{"compound": "rhombohedral LaAlO3", "space_group": "No. 167", "method": "r²SCAN", "unsigned quadrupole coupling constant (QCC) of Al [MHz]": 0.187, "highest-frequency Al NQR line [MHz]": 0.056, "electric field gradient Vzz at O [×10²¹ V/m²]": 2.19, "quadrupole asymmetry parameter for oxygen": 0.20, "unsigned quadrupole coupling constant (QCC) of O [MHz]": 1.36, "highest-frequency O NQR line [MHz]": 0.404}
{"compound": "tetragonal HgF", "space_group": "No. 139", "method": "r²SCAN+SOC", "band gap Eg including spin-orbit coupling (r2SCAN) [eV]": 1.59}